Computed values

AM05 run on InSbSe2 (P3m1) finished: formation enthalpy = -0.1 eV per atom
DFT-PBEsol run on FeMnNiPt (Pmmm), strained +4.5% in shear between [100] and [010] finished: magnetic moment = 0.0 μB per atom